Calculations on interstitial N in MgZn3Se4 [P-43m] (an ordered alloy) with DD-RSH-CAM (remark: the guest may have taken a host atom's site) yield a N–Se nearest-neighbour bond length for charge +3 of 1.64 Å.